DFT results

Task: estimate the DFT (r2SCAN) result for Mo substituting for Si at the (011) twin boundary in C54 TiSi2 (0.88 solute atoms per nm², with a the shortest axis and c the longest) (remark: not checked against measurements).
Answer: segregation energy from the same sort of site in bulk TiSi2 (negative if bound) at the most stable site -0.36 eV